crystal & symmetry & functional & highest phonon frequency [cm-1] & highest longitudinal phonon frequency at gamma [cm-1] & mean phonon frequency [cm-1] & Debye temperature of the mean phonon frequency [K] & widest phonon gap [cm-1] & zero point energy [meV/atom] \\
\hline
NaErSe2 & R-3m, No. 166 & r2SCAN & 223 & 223 & 130 & 249 & 0 & 24.2 \\